PtNiGe [P4/nmm, tetragonal] was studied in PET-OMat-S (machine-learned potential), where its second-order elastic constant C44 equals 12.72 GPa, its ω_max(Γ) of the simulation cell equals 274.5 cm⁻¹, its Poisson's ratio νH in the Hill approximation equals 0.425, its polycrystalline longitudinal sound velocity equals 4.131 km s⁻¹, its polycrystalline transverse sound velocity equals 1.491 km s⁻¹ and its Debye temperature from elastic constants equals 209.6 K.
Ba₄GeP [P4/mmm, tetragonal] was studied in PET-OMat-S (machine-learned potential), where its second-order elastic constant C44 equals 1.25 GPa, its Poisson's ratio νH in the Hill approximation equals 0.398, its polycrystalline longitudinal sound velocity equals 2.656 km s⁻¹, its polycrystalline transverse sound velocity equals 1.093 km s⁻¹ and its Debye temperature from elastic constants equals 106.5 K.
Mg₄RhNiAuAg [R3̄m, rhombohedral] (2 + 2 superlattice) was studied in PET-OMat-S (machine-learned potential), where its second-order elastic constant C44 equals 21.92 GPa, its Poisson's ratio νH in the Hill approximation equals 0.379, its polycrystalline longitudinal sound velocity equals 4.005 km s⁻¹, its polycrystalline transverse sound velocity equals 1.769 km s⁻¹ and its Debye temperature from elastic constants equals 234.1 K.
La₄Zn₂Al [R3̄m, rhombohedral] was studied in PET-OMat-S (machine-learned potential), where its second-order elastic constant C44 equals 9.25 GPa, its ω_max(Γ) of the simulation cell equals 206.0 cm⁻¹, its Poisson's ratio νH in the Hill approximation equals 0.353, its polycrystalline longitudinal sound velocity equals 3.005 km s⁻¹, its polycrystalline transverse sound velocity equals 1.431 km s⁻¹ and its Debye temperature from elastic constants equals 155.8 K.
Within SevenNet-0 (machine-learned potential), Cu₂InGaO₄ [R3̄m, rhombohedral] (1 + 1 superlattice) is found to have a second-order elastic constant C44 of 13.57 GPa, a Poisson's ratio νH in the Hill approximation of 0.395, a polycrystalline longitudinal sound velocity of 5.429 km s⁻¹, a polycrystalline transverse sound velocity of 2.263 km s⁻¹ and a Debye temperature from elastic constants of 325.9 K.
Within PET-OMat-S+D3(BJ) (machine-learned potential), ZnCd5Se2Te4 [P3m1] is found to have a second-order elastic constant C44 of 11.22 GPa, an ω_max(Γ) of the simulation cell of 211.0 cm⁻¹, a Poisson's ratio νH in the Hill approximation of 0.361, a polycrystalline longitudinal sound velocity of 3.283 km s⁻¹, a polycrystalline transverse sound velocity of 1.530 km s⁻¹ and a Debye temperature from elastic constants of 162.3 K.
Measurements on GeS2 (amorphous) find a Debye temperature of 170 K (low-temperature limit). Within PET-OMat-S (machine-learned potential), GeS2 [I-42d] is found to have a second-order elastic constant C44 of 20.16 GPa, a Poisson's ratio νH in the Hill approximation of 0.211, a polycrystalline longitudinal sound velocity of 3.730 km s⁻¹, a polycrystalline transverse sound velocity of 2.258 km s⁻¹ and a Debye temperature from elastic constants of 252.3 K.
Within rigid-ion Morse (force field), SrLi₂O₂ [I4₁/amd, tetragonal] is found to have a second-order elastic constant C44 of 20.19 GPa, an ω_max(Γ) of the simulation cell of 942.6 cm⁻¹, a Poisson's ratio νH in the Hill approximation of 0.304, a polycrystalline longitudinal sound velocity of 5.512 km s⁻¹, a polycrystalline transverse sound velocity of 2.924 km s⁻¹ and a Debye temperature from elastic constants of 404.9 K.
Within MACE-MPA-0 (machine-learned potential), CoIr₂Si₂ [P3̄m1, trigonal] is found to have a second-order elastic constant C44 of 87.64 GPa, an ω_max(Γ) of the simulation cell of 355.4 cm⁻¹, a Poisson's ratio νH in the Hill approximation of 0.313, a polycrystalline longitudinal sound velocity of 5.196 km s⁻¹, a polycrystalline transverse sound velocity of 2.713 km s⁻¹ and a Debye temperature from elastic constants of 378.9 K.
Within MACE-MPA-0 (machine-learned potential), LiCaCl₃ [R3c, rhombohedral] is found to have a second-order elastic constant C44 of 8.83 GPa, a Poisson's ratio νH in the Hill approximation of 0.170, a polycrystalline longitudinal sound velocity of 3.560 km s⁻¹, a polycrystalline transverse sound velocity of 2.245 km s⁻¹ and a Debye temperature from elastic constants of 254.0 K.
Within MACE-MPA-0 (machine-learned potential), Mg₂Ag₃In [P3̄m1, trigonal] is found to have a second-order elastic constant C44 of 15.52 GPa, a Poisson's ratio νH in the Hill approximation of 0.365, a polycrystalline longitudinal sound velocity of 3.440 km s⁻¹, a polycrystalline transverse sound velocity of 1.584 km s⁻¹ and a Debye temperature from elastic constants of 199.2 K.
Within PET-MAD-S 1.6 (machine-learned potential), FrKAgAuTe₂ [P3̄m1, trigonal] (2 + 2 superlattice) is found to have a second-order elastic constant C44 of 9.88 GPa, a Poisson's ratio νH in the Hill approximation of 0.286, a polycrystalline longitudinal sound velocity of 2.603 km s⁻¹, a polycrystalline transverse sound velocity of 1.425 km s⁻¹ and a Debye temperature from elastic constants of 144.5 K.
In the lab, MgO (Fm-3m) shows a Poisson's ratio of 0.18 (298 K), a longitudinal speed of sound of 9.32 km/s (293 K), a transverse speed of sound of 6.04 km/s (isotropic average) and a Debye temperature of 950 K (calorimetric, from low-temperature heat capacity). Within optB86b-vdW, wurtzite MgO [P63mc] is found to have a second-order elastic constant C44 of 60.73 GPa, a Poisson's ratio νH in the Hill approximation of 0.330, a polycrystalline longitudinal sound velocity of 7.891 km s⁻¹, a polycrystalline transverse sound velocity of 3.979 km s⁻¹ and a Debye temperature from elastic constants of 581.0 K.
Within MACE-MPA-0 (machine-learned potential), CoIn₂ [I4/mcm, tetragonal] is found to have a second-order elastic constant C44 of 37.32 GPa, an ω_max(Γ) of the simulation cell of 193.6 cm⁻¹, a Poisson's ratio νH in the Hill approximation of 0.251, a polycrystalline longitudinal sound velocity of 3.918 km s⁻¹, a polycrystalline transverse sound velocity of 2.261 km s⁻¹ and a Debye temperature from elastic constants of 280.3 K.
Ga₂TeS [P6₃mc, hexagonal] was studied in PET-OMat-S+D3(BJ) (machine-learned potential), where its second-order elastic constant C44 equals 7.66 GPa and its Poisson's ratio νH in the Hill approximation equals 0.266.
Hf6GeBi2 [P-6] was studied in PET-MAD-S 1.6 (machine-learned potential), where its second-order elastic constant C44 equals 66.40 GPa, its ω_max(Γ) of the simulation cell equals 219.6 cm⁻¹, its Poisson's ratio νH in the Hill approximation equals 0.328, its polycrystalline longitudinal sound velocity equals 3.558 km s⁻¹, its polycrystalline transverse sound velocity equals 1.801 km s⁻¹ and its Debye temperature from elastic constants equals 214.3 K.